According to r2SCAN, on the structure from B3LYP, of the electrons alone, at long wavelengths, CaBeGe2As4 (I-4) has a refractive index from the r2SCAN meta-GGA of 3.542 and a r2SCAN birefringence of 0.185.
At the r2SCAN, on the structure from r2SCAN, of the electrons alone, at long wavelengths level, BaTi2O5 (Pnma) shows a refractive index from the r2SCAN meta-GGA of 2.090 and a r2SCAN birefringence of 0.035.
According to r2SCAN, on the structure from r2SCAN, of the electrons alone, at long wavelengths, BaCrO$_4$ (#62) has a refractive index from the r2SCAN meta-GGA of 1.856 and a r2SCAN birefringence of 0.007. Experimentally, BaCrO4 (Pnma) has a refractive index of 1.96 (hashemite, at 589 nm, orthorhombic).
At the r2SCAN, on the structure from HSEsol, of the electrons alone, at long wavelengths level, AgHg$_2$AlTe$_4$ (#121) shows a refractive index from the r2SCAN meta-GGA of 3.212 and a r2SCAN birefringence of 0.001.
At the r2SCAN, on the structure from r2SCAN, of the electrons alone, at long wavelengths level, Ba2AgScO4 (P4/mmm) shows a refractive index from the r2SCAN meta-GGA of 2.116 and a r2SCAN birefringence of 0.074.